DFT results

formula & system & theory & remark & energy of the separated products relative to the separated reactants [eV] \\
\hline
Si dangling bond back-bonded to three O atoms near the interface of SiO2 on Si0.75Ge0.25(001) strained to Si & 3.6 Å into the amorphous SiO2 from interface 2, total charge 0, reaction: Si• + HF → Si-F + H & RPBE & one path at one site in one model; not checked against measurements & -0.68 \\
N-Si2 dangling bond near the polar GaN/Si3N4 interfaces & 3.3 Å into the amorphous Si3N4 from interface 2, the N face, (000-1), of GaN against Si3N4, total charge 0, reaction: N• + H2 → N-H + H & RPBE & one path at one site in one model; not checked against measurements & 0.62 \\
a Ge dangling bond (backed by two Si and one Ge) near the interface of SiO2 on relaxed Si0.25Ge0.75(001) & 1.4 Å into the Si0.25Ge0.75 from interface 1, total charge 0, reaction: Ge• + HCl → Ge-Cl + H & r²SCAN+rVV10 & one path at one site in one model; not checked against measurements & 1.30 \\
a Ge dangling bond (backed by two Si and one Ge) near the interface of SiO2 on relaxed Si0.5Ge0.5(001) & 0.5 Å into the Si0.5Ge0.5 from interface 2, total charge 0, reaction: Ge• + H2 → Ge-H + H & HISS & one path at one site in one model; the same calculation in HSE06 missed its lab check & 1.16 \\
Si dangling bond with two Si and one O back bonds near the Si(001)/HfSiO4 interface & 0.6 Å into the Si from interface 2, the lower (001) face of Si against HfSiO4, total charge 0, reaction: Si• + H2 → Si-H + H & r²SCAN+rVV10 & one path at one site in one model; the same calculation in HSE06 missed its lab check & 1.14 \\
interface between Si2N2O and Si(001) & Si dangling bond (backed by three Si, a centre of the Pb family) near the interface, 0.8 Å into the Si from interface 1, total charge 0, reaction: Si• + HF → Si-F + H & RPBE & one path at one site in one model; an end point may not be fully relaxed; not checked against measurements & 0.97 \\
near-interface Si dangling bond with three C back-bonds at SiO2/4H-SiC(11-20) & 0.8 Å into the 4H-SiC from interface 2, total charge 0, reaction: Si• + H2 → Si-H + H & HISS & one path at one site in one model; the same calculation in HSE06 missed its lab check & 0.77 \\
an N dangling bond (backed by two Si and one Ga) near the interface of Si3N4 on the polar faces of Al0.25Ga0.75N & 1.1 Å into the amorphous Si3N4 from interface 1, the metal face, (0001), of Al0.25Ga0.75N against Si3N4, total charge 0, reaction: N• + H2 → N-H + H & r²SCAN+rVV10 & one path at one site in one model; not checked against measurements & 0.60 \\